{"formula": "Ta4N3", "sg": "No. 139", "case": "interstitial fluorine atom (F_i), another low-energy configuration, substitutional F on the N sublattice with the ejected N left off-lattice, F with 5 Ta and 4 N neighbors and 0.66 Å from the closest N site of the perfect crystal", "xc": "r²SCAN", "remark": "not checked against measurements", "ΔE without ZPE vs. the lowest-energy r2SCAN site (F next to 5 Ta and 3 N) [eV]": 0.05}
{"formula": "TiC", "sg": "No. 225", "case": "interstitial argon atom (Ar_i), another low-energy configuration, substitutional Ar on the C sublattice with the ejected C left off-lattice, Ar with 6 Ti and 13 C neighbors and 0.06 Å from the closest C site of the perfect crystal", "xc": "r²SCAN", "remark": "not checked against measurements; the lowest interstitial has a host atom off its site, which may take a high barrier to reach", "relative energy E_rel with respect to the site most favoured by r2SCAN (Ar with 6 Ti and 4 C neighbours, host C pushed off its lattice site, no zero-point correction) [eV]": 0.14}
{"formula": "Mo2C", "sg": "No. 60", "case": "interstitial fluorine atom (F_i), a further low-energy site, F surrounded by 6 Mo and 5 C, offset 1.87 Å from the closest undisplaced Mo position", "xc": "PBEsol on rescaled r2SCAN geometries", "remark": "not checked against measurements", "ΔE without ZPE vs. the lowest-energy r2SCAN site (F next to 3 Mo and 1 C) [eV]": -0.09}